DFT results

[LDA] antiperovskite Mg3NAs (Pm-3m): volume = 14.6 Å³/atom